Simulation summary

PBEsol on r²SCAN+rVV10 geometries run on (Ba, Zr) co-substituted perovskite CaTiO3 (2 Ba on Ca sites and 2 Zr on Ti sites per 8 formula units), one quasi-random cell, stress-free, space group Cc, pseudocubic axes a ≤ b ≤ c (remark: not checked against measurements) finished: site-averaged aa component of the Ba Born effective charge tensor = 2.73 e, average Born dynamical charge of Ba along b = 2.73 e, site-averaged BEC of Ba along c = 2.77 e, site-averaged aa component of the Ca Born effective charge tensor = 2.50 e, average Born dynamical charge of Ca along b = 2.50 e, site-averaged BEC of Ca along c = 2.56 e
PBEsol on r²SCAN+rVV10 geometries run on perovskite BaZrO3 with 1 Zr for Ba and 1 Ba vacancy in 8 formula units, lowest arrangement found, stress-free, space group Pmm2, pseudocubic axes a ≤ b ≤ c (remark: not checked against measurements) finished: site-averaged aa component of the Ba Born effective charge tensor = 2.61 e, average Born dynamical charge of Ba along b = 2.75 e, site-averaged BEC of Ba along c = 2.78 e, site-averaged aa component of the Zr Born effective charge tensor = 6.18 e, average Born dynamical charge of Zr along b = 5.83 e, site-averaged BEC of Zr along c = 5.23 e